Within ωB97M-V//ωB97X-D3(BJ), the gas-phase dissociative electron attachment e⁻ + MoCl3(NEt2) → MoCl3 + NEt2⁻ (remark: not checked against measurements) is found to have a thermochemical threshold at 0 K of 2.16 eV.

Within DFT (r2SCAN), an O atom (bonded to 1 In and 2 Ga; 3.47 Å from the defect) at interstitial H (charge -1; as H on metal; nearest metals In at 1.8 Å, Zn at 2.0 Å, Zn at 2.5 Å, Ga at 3.2 Å and Zn at 3.2 Å) in amorphous InGaZnO4 (cooled at 270 K/ps) (remark: not checked against measurements; a learned potential made the glass; usually not the lowest form at this charge; includes a lasting rearrangement of the glass; without the cell's charged background, about 0.2 eV higher per unit of positive charge; with the core hole its sign may differ) is found to have an initial-state O 1s core-level binding energy shift relative to the O average in the defect-free film of 0.17 eV and an initial-state O 1s core-level binding energy shift relative to the same atom in the defect-free structure of -0.01 eV.

the aqueous cleavage of the Si-O bond of Si(OSiH3)F2-OSiH3 (a cluster model of SiO2) by HCl (3 further explicit waters, etchant at 1 mol/L, its parts already together, associative path) was studied in DLPNO-CCSD(T)/CBS//B3LYP-D4 plus ωB97M-V/SMD solvation (remark: this method missed its lab check; the change with temperature is unreliable), where its common logarithm of the transition-state theory (TST) rate per bond per second with 1 molar pre-associated etchant at 80 °C equals -3.9.

Within r2SCAN-D4//ωB97X-D3(BJ), the gas-phase ion-pair dissociation e⁻ + YCl2 → YCl⁺ + Cl⁻ + e⁻ (remark: not checked against measurements) is found to have a thermochemical threshold at 0 K of 8.00 eV.

a (110) superlattice of rutile TiO2 and HfO2 (2 and 1 cation planes in turn, stress-free, space group P-1, the ideal rutile cell's axes a ≤ b, single domain at 0 K and fixed strain) was studied in DFT-PBEsol (remark: the same calculation in r2SCAN+rVV10 missed its lab check; the rutile cell can't hold a distortion that may lower it; undoped rutile TiO2 comes out much too soft), where its smallest principal static dielectric constant εs,min equals 24.8, its principal static dielectric constant ε2 (ε1 ≤ ε2 ≤ ε3) equals 65.6 and its largest principal zero-frequency dielectric constant equals 130.

Within DFT (r2SCAN), shear displacement of 1/2[1-11] across the (110) slip plane in cubic RuAl (Pm-3m) (remark: not checked against measurements; this method probably overstates the magnetism) is found to have an unstable SFE with out-of-plane relaxation only of 1125 mJ/m², a fraction of the full slip at which the generalized stacking fault energy peaks, relaxed only along the normal of 0.52, a τ_max (relaxed only along the normal) of 13.71 GPa and a GSFE at full slip (normal relaxation only) of 674 mJ/m².

Within optB88-vdW//rev-vdW-DF2, decomposition of adsorbed Mo(PF3)2 to adsorbed Mo(PF3) and adsorbed PF3 on the Mo(110) surface (remark: the same calculation in rev-vdW-DF2 missed its lab check; only an estimate, as no saddle converged) is found to have an ETS − EIS, with the adsorbed reactant as initial state of 0.38 eV.

Sodium in an interstitial position in paratellurite (TeO2) was studied in DD-RSH-CAM (remark: this charge state isn't settled), where its shortest Na–O separation, defect charge -1 equals 2.13 Å.

lutetium-doped HfO2 in the polar Pca2_1 phase, Lu on 6.25% of cation sites with compensating V_O on 1.56% of O sites (stress-free, one quasi-random Hf30Lu2O63 cell) was studied in r2SCAN+rVV10, where its average low-frequency dielectric constant at constant strain equals 20.7, its low-frequency dielectric constant along [100], the long axis, at constant strain equals 18.5, its static dielectric tensor component ε22 at constant strain equals 22.1 and its static dielectric constant along the polar c axis at fixed strain equals 21.6.

AlMe2Cl adsorbed on Si0.5Ge0.5(100)-(2×1), with one H on each dimer atom (coverage 0.82 per nm², intact) was studied in RPBE-D3//r2SCAN+rVV10 (remark: not checked against measurements; one random arrangement of the alloy; counts from the monomer, though the vapour can be largely dimers), where its ΔE_ads (negative means binding) equals -0.57 eV.

Within ωB97M-V//ωB97X-D3(BJ), gaseous Cu(OH)(dmap) (name: (1-dimethylamino-2-propoxo)(hydroxo)copper) (remark: a ground state's spin is unsure; the ion is at best metastable) is found to have a cation relaxation energy (E_relaxed − E_neutral geometry) of -0.22 eV.

The reaction Zr-O + H2O → Zr-OH + H-O of one molecule with one Zr-O bond in a-ZrO2 (mean over 3 typical bonds) was studied in r2SCAN+rVV10 (remark: barely checked against measurements; a learned potential made the glass; probably about 0.2 eV too low, to judge by coupled cluster on molecules; the search is unsure in glasses with a metal; at some sites the attacked bond doesn't fully break), where its ΔE‡ (relative to the separated gas molecule and glass) equals 1.55 eV.

Cr3Si-type Nb3Al was studied in rev-vdW-DF2, where its top of the phonon spectrum, neglecting LO/TO splitting equals 292 cm^-1, its zero-point vibrational energy (ZPVE) equals 0.031 eV/atom and its molar vibrational entropy at 298 K (per mole of formula units) equals 137.3 J/(mol K).

wurtzite AlN doped with 16.7% B on the cation sites ((0001) film at -3% biaxial strain, one quasi-random Al40B8N48 cell) was studied in HSE06 on r2SCAN+rVV10 geometries (remark: this method missed its lab check), where its calculated electronic band gap (counting any defect levels) equals 5.5 eV.

Within RPBE//rev-vdW-DF2, the reaction Rh(CH2CHCH2)3(g) + 3/4 CH3OH(g) → Rh(s) + 3 CH3CHCH2(g) + 3/4 CO(g) (remark: this method missed its lab check, putting depositions too far uphill) is found to have a reaction energy (electronic) of -1.31 eV, a reaction free energy ΔG(T = 200 °C, pi = 1 bar for each gas) of -3.18 eV, a reaction free energy ΔG(T = 300 °C, pi = 1 bar for each gas) of -3.54 eV and a reaction free energy ΔG(T = 400 °C, pi = 1 bar for each gas) of -3.89 eV.

A Zn atom (bonded to 3 O and 1 H; to 4 O without the defect; 1.74 Å from the defect) at an O vacancy holding one H (charge +1; as H on metal; the missing O was bonded to 1 Ga and 2 Zn; nearest metals Ga at 1.8 Å, Zn at 1.9 Å, Zn at 2.3 Å, Zn at 2.6 Å and Ga at 3.3 Å) in amorphous 1:3:6 indium-gallium-zinc oxide was studied in DFT (r2SCAN) (remark: such values missed their lab check; a learned potential made the glass), where its nuclear quadrupole coupling constant C_Q of ⁶⁷Zn equals -27.2 MHz and its ηQ equals 0.22.

Within vdW-DF2, MoOCl4 on Ru(0001) with one hcp-hollow O per four surface Ru atoms in a (2×2) arrangement (coverage 0.99 per nm², intact) (remark: not checked against measurements; at best metastable, as a reacted form is lower in r2SCAN+rVV10) is found to have a ΔE_ads (negative means binding) of -2.14 eV.

Within ωB97X-D3(BJ), gaseous Si(CH2SiMe3)Cl3⁺ (doublet, cation of: trichloro(trimethylsilylmethyl)silane) is found to have a r(Si-C) (center to ligand) of 1.867 Å, a distance from the Si centre to the nearest ligand Cl atom of 2.003 Å, a longest Si(center)–Cl(ligand) distance of 2.044 Å, a smallest C-Si-Cl angle (at the central atom) of 106 degrees, a largest C-Si-Cl angle (at the central atom) of 112 degrees and a smallest Cl-Si-Cl angle (at the central atom) of 108 degrees.

A surface W atom (bonded to H and 10 W, and to 2 C of the adsorbate; 0.1 Å above the adsorbate-free surface's top heavy atom) beside reacted acetic acid (split into C2H4O (on W) and O (on W)) on clean W(110) surface (coverage 0.88 per nm²) was studied in r2SCAN on r2SCAN+rVV10 geometries (remark: other products may be lower), where its Bader charge on W in the ground state equals 0.24 e and its Bader charge on core-ionised W, counting the hole's positive charge equals -0.33 e.

SiMe3F adsorbed on α-cristobalite SiO2(101) with 2.4 OSiMe3 and 2.4 OH per nm² (coverage 0.61 per nm², intact) was studied in RPBE-D3//r2SCAN+rVV10 (remark: not checked against measurements; distant slab atoms move, so it may depend on the cell's size; one of several forms of this termination), where its ΔE_ads (negative means binding) equals -0.36 eV.

Within binary-encounter-Bethe (BEB) theory on Hartree-Fock orbitals with an ωB97M-V threshold, gaseous GaH(OtBu) (name: (tert-butoxo)hydridogallium) (remark: not checked against measurements) is found to have a maximum total EI cross section of 15.2 Å² and a peak position of the electron-impact ionization cross section of 78 eV.

rutile-type TiO2 with 2 substitutional Sc on the Ti sublattice and 1 vacancy on the O sublattice per 8-formula-unit cell (lowest arrangement found, (001) film at -2% biaxial strain, space group Imm2) was studied in DD-PBE0 on r2SCAN+rVV10 geometries (remark: not checked against measurements), where its calculated electronic band gap equals 3.9 eV.

Within DFT (r2SCAN), rs-AlN with 8.33 cation% B (stress-free, one quasi-random Al44B4N48 cell) (remark: the same calculation in r2SCAN+rVV10 missed its lab check) is found to have an energy referenced to the wurtzite polymorph of 421.5 meV per formula unit.

The band of the antisymmetric C-H stretch of CH3 bonded to Si (6 modes per cell) at the reacting site after the step O-H* + SiMe3(NMe2) → O-SiMe3* + HNMe2 on bixbyite In2O3(111) hydroxylated to 3.4 bridging OH groups per nm² (1.8 nm² cell) was studied in r2SCAN+rVV10 (remark: not checked against measurements; noisy force constants; the product may have lower forms), where its IR intensity per cell from the dynamic dipole normal to the surface equals 32 km/mol.

Within optB88-vdW//rev-vdW-DF2, the elementary step CH2CCCHCHC* → CHCCCHCHC* + H* at the Ni/Si-terminated (111) surface of NiSi (remark: the same calculation in rev-vdW-DF2 missed its lab check) is found to have an ETS − EIS, with the adsorbed reactant as initial state of 1.50 eV.

gaseous GaMe2(NH2) (name: amidodimethylgallium) was studied in binary-encounter-Bethe (BEB) theory on Hartree-Fock orbitals with an ωB97M-V threshold (remark: not checked against measurements), where its electron-impact total ionization cross section (TICS) at 10 eV equals 0.0915 Å², its electron-impact total ionization cross section (TICS) at 12 eV equals 0.551 Å², its electron-impact total ionization cross section (TICS) at 15 eV equals 1.57 Å², its electron-impact total ionization cross section (TICS) at 20 eV equals 4.19 Å², its electron-impact total ionization cross section (TICS) at 30 eV equals 7.80 Å² and its electron-impact total ionization cross section (TICS) at 50 eV equals 10.9 Å².

Within DFT (LDA), wurtzite GaN with Zn on 6.25% of the cation sites and W on 2.08% of the cation sites (stress-free, one quasi-random Ga44Zn3WN48 cell) (remark: not checked against measurements) is found to have an a of 3.164 Å and a c lattice parameter of 5.148 Å.

Boron replacing carbon in 3C-SiC (charge -1, no free-carrier scattering, 1e20 defects/cm³) was studied in r2SCAN + T-matrix and Boltzmann transport (remark: this method missed its lab check on dopants that give free carriers; the defect's scattering is probably a little low; the change in the bonds probably reaches beyond the atoms calculated), where its lattice thermal conductivity κL at 300 K for a boundary mean free path of 20 nm equals 36.5 W/mK, its lattice thermal conductivity κL at 300 K for a boundary mean free path of 100 nm equals 105 W/mK and its lattice thermal conductivity κL at 300 K for a boundary mean free path of 1000 nm equals 248 W/mK.

Within HSE06+rVV10 on r2SCAN+rVV10 geometries, one Rh atom on substrate-free monolayer 1H-WS2 with one vacant W site (where it lands, in a periodic sheet of 80 atoms) is found to have a highest occupied level relative to vacuum on the atom side of -5.53 eV and an E_LUMO − E_vac (atom side) of -4.77 eV.

Al(N(CH3)2)2(Me-amd) on Al/Sc-terminated Al3Sc(111) (Me-amd: N,N'-dimethylacetamidinate) was studied in optB88-vdW//rev-vdW-DF2 (remark: the same calculation in rev-vdW-DF2 missed its lab check), where its binding energy to the surface (negative if bound) equals -1.94 eV and its formation energy taking Al(s), CH4(g), NH3(g) and H2(g) as the reference states equals 4.36 eV.

Ir adatom on free-standing 1L 1H-WSe2 with a WSe6 nanopore (one W and all six Se bonded to it absent) (where it lands) was studied in r2SCAN+rVV10 (remark: this method missed its lab check), where its distance from the sheet's mid-plane equals 0.00 Å.

Within CCSD(T)//ωB97X-D3(BJ), the gas-phase dissociative electron attachment e⁻ + ZrMeCl3 → ZrMeCl2⁻ + Cl (remark: not checked against measurements; a ground state's spin is unsure) is found to have a thermochemical threshold at 0 K of 3.93 eV.